Computed values

Q: What does rev-vdW-DF2 give for a sheet of MoWO6 [#31] (number of layers: 1)?
A: The formation energy is -2.12 eV per atom.

Q: What does r²SCAN+D3(BJ) give for a sheet of ZrHf3S5Se3 [#6] (number of layers: 1)?
A: The formation energy is -1.68 eV per atom.

Task: estimate the MACE-MPA-0+D3(BJ) (machine-learned potential) result for Ga3In9Se9TeS2 [#157].
Answer: formation energy -0.51 eV per atom

Q: What does MACE-MPA-0 (machine-learned potential) give for delta-AuSn [P63/mmc]?
A: The formation energy is -0.18 eV per atom.
In experiments on it, the formation enthalpy is -30.1 kJ/mol (NiAs type, 298 K).

Task: estimate the PBE+D4 result for KNaTe [Pnma] (remark: doubtful: it includes the strain energy of another functional's geometry).
Answer: formation energy -0.95 eV per atom

Task: estimate the LDA result for Al2Li3 [#166] (remark: doubtful: it includes the strain energy of another functional's geometry).
Answer: formation energy -0.21 eV per atom

Q: What does PBEsol give for Al2CuIr [#186]?
A: The formation energy is -0.53 eV per atom.

Task: estimate the MACE-MPA-0+D3(BJ) (machine-learned potential) result for GaPO4 [I-4].
Answer: formation energy -2.31 eV per atom
Measurements on GaPO4 (trigonal, P3121) find a formation enthalpy of -1413 kJ/mol.